{"formula": "Ba2 F6 Mn1", "sg": "I4/mmm, tetragonal", "xc": "r2SCAN+U", "energy above hull [meV/atom]": 23, "density [g/cm³]": 5.18}
{"formula": "Ag6 Al1 Ba2 In1", "sg": "C2/m, monoclinic", "xc": "r²SCAN", "electrons per atom (filled shells, In 5p)": 3.0, "band centre from the Fermi level (filled shells, In 5p) [eV]": -1.97, "electrons per atom (filled shells, Al 3p)": 3.0, "band centre from the Fermi level (filled shells, Al 3p) [eV]": -2.24}
{"formula": "Nb6Pd5Au", "sg": "Immm", "xc": "r²SCAN", "colour CIELAB (L*)": 83, "colour CIELAB (a*)": 1, "colour CIELAB (b*)": 13, "colour CIELAB (C*)": 13}
{"formula": "Br6 K1 Sn1 Y1", "sg": "P-31c, trigonal", "xc": "r2SCAN+rVV10", "nearest neighbours (Y–Br) [Å]": 2.80, "nearest neighbours (Sn–Br) [Å]": 2.97, "nearest neighbours (K–Br) [Å]": 3.24}
{"formula": "potassium orthonitrate", "sg": "Pnma, orthorhombic", "xc": "r²SCAN", "field gradient Vzz (N) [×10²¹ V/m²]": 0.176, "field gradient's asymmetry (N)": 0.87, "quadrupole coupling size (N) [MHz]": 0.087, "highest NQR line (N) [MHz]": 0.084}
{"formula": "Dy1 Ge2 Mn2", "sg": "I4/mmm, tetragonal", "xc": "r²SCAN", "shear modulus [GPa]": 51.5, "Young's modulus [GPa]": 129, "Poisson ratio": 0.25, "density [g/cm³]": 7.72, "hydrostatic bulk modulus [GPa]": 86.4, "universal anisotropy index": 0.00}
{"formula": "SrZnSn", "sg": "P63/mmc", "xc": "r²SCAN", "absorption of a small sphere in water (400 to 700 nm) [μm²/μm³]": 17, "absorption of a small sphere in water (700 to 1350 nm) [μm²/μm³]": 2.7}
{"formula": "Al2 Pd2 Pt3", "sg": "C2/m, monoclinic", "xc": "r²SCAN", "electrons per atom (filled shells, Pd 4d)": 9.3, "band centre from the Fermi level (filled shells, Pd 4d) [eV]": -3.20, "electrons per atom (filled shells, Pt 5d)": 9.1, "band centre from the Fermi level (filled shells, Pt 5d) [eV]": -3.41, "electrons per atom (filled shells, Al 3p)": 2.1, "band centre from the Fermi level (filled shells, Al 3p) [eV]": -4.45}
{"formula": "FeNi7", "sg": "Fm-3m", "xc": "r²SCAN", "states at the Fermi level [per eV per atom]": 0.85}
{"formula": "Au2 Ba3 In9", "sg": "Immm, orthorhombic", "xc": "r²SCAN", "mean Bader charge (Ba) [e]": 1.20, "mean Bader charge (Au) [e]": -0.94, "mean Bader charge (In) [e]": -0.19}
{"formula": "Ba4Zn6F19", "sg": "I23", "xc": "r²SCAN", "elastic constant (C11) [GPa]": 102, "elastic constant (C12) [GPa]": 44.5, "elastic constant (C44) [GPa]": 27.7}
{"formula": "B1 Nb1 Ni1", "sg": "C2/m, monoclinic", "xc": "r²SCAN", "colour CIELAB (L*)": 76, "colour CIELAB (a*)": 1, "colour CIELAB (b*)": -1, "colour CIELAB (C*)": 2}
{"formula": "Mg5 Zn1", "sg": "Amm2, orthorhombic", "xc": "r²SCAN", "unscreened plasma energy of free electrons [eV]": 6.44, "least unscreened plasma energy over polarisations [eV]": 5.98, "lowest plasmon [eV]": 11.13, "plasmonic quality −ε1/ε2 at 633 nm": 2.9, "sunlight absorbed by an opaque piece [%]": 12, "daylight through a 10 nm film [%]": 20}
{"formula": "Mg3 N6 Ta1 Ti2", "sg": "C2/m, monoclinic", "xc": "r²SCAN", "mean Bader basin volume (Mg) [Å³]": 4.6, "mean Bader basin volume (Ti) [Å³]": 7.5, "mean Bader basin volume (Ta) [Å³]": 9.7, "mean Bader basin volume (N) [Å³]": 13.6}
{"formula": "strontium tetrachloroaluminate", "sg": "I41/acd, tetragonal", "xc": "r2SCAN+rVV10", "mean Bader basin volume (Sr) [Å³]": 18.8, "mean Bader basin volume (Al) [Å³]": 4.5, "mean Bader basin volume (Cl) [Å³]": 35.5}
{"formula": "NaLiIn2I4", "sg": "P2/m", "xc": "r2SCAN+rVV10 shifted to the HSE06 gap", "refractive index at long wavelengths": 2.28, "electronic permittivity": 5.22, "refractive index at 589 nm": 2.45, "birefringence at long wavelengths": 0.122, "birefringence at 589 nm": 0.157, "onset of direct absorption at 1 per μm [eV]": 3.02}
{"formula": "BaCaMg17", "sg": "R3m", "xc": "r²SCAN", "states at the Fermi level per eV per atom of its element (Ba 5d)": 1.30, "states at the Fermi level per eV per atom of its element (Ca 3d)": 0.86}
{"formula": "Pd9 Ta1 Zn2", "sg": "P4/mmm, tetragonal", "xc": "r²SCAN", "states at the Fermi level per eV per atom of its element (Ta 5d)": 0.46, "states at the Fermi level per eV per atom of its element (Pd 4d)": 0.67, "states at the Fermi level per eV per atom of its element (Zn 3d)": 0.012}
{"formula": "Ge6 Mn6 Nb1", "sg": "P6/mmm, hexagonal", "xc": "r²SCAN", "volume [Å³ per atom]": 14}
{"formula": "BaNiHfS3", "sg": "Cmcm", "xc": "r²SCAN", "reflectance (450 nm) [%]": 34, "reflectance (550 nm) [%]": 39, "reflectance (633 nm) [%]": 38, "reflectance (650 nm) [%]": 37}
{"formula": "Mn1 O6 W1 Zn1", "sg": "P42nm, tetragonal", "xc": "r2SCAN+U", "distance to the next valence band of its spin [eV]": 0.15}
{"formula": "BaPdO3", "sg": "P63mc", "xc": "r²SCAN", "energy above hull [meV/atom]": 16, "cohesive energy [eV/atom]": 4.58, "density [g/cm³]": 6.42}
{"formula": "KFe4HC13O13", "sg": "Cc", "xc": "r2SCAN+rVV10", "gap slope with pressure [meV/GPa]": 16.0, "calculated gap slope with log volume [eV]": -0.25, "calculated least direct gap slope with log volume [eV]": -0.28, "hydrostatic bulk modulus [GPa]": 15.9}
{"formula": "Ag1 Cl6 Fr2 Yb1", "sg": "Fm-3m, cubic", "xc": "HSE06", "sizes of the largest moments within atomic spheres (Yb) [μB]": 0.98}